DFT results

compound	case	theory	remark	E$_m$ of the substitutional Mn–Cu vacancy pair along [$\bar{1}$01] [eV]	E$_m$ of the substitutional Mn–Cu vacancy pair along [1$\bar{2}$1] [eV]
Mn diffusion along the coincidence interface of Cu(111) with Mo(110)	matched at 10:8 surface cells, rotated by 5.3°, Mo strained by 0.3% and -1.7%	DFT-r2SCAN	this method missed its lab check; an idealized interface	0.91	0.83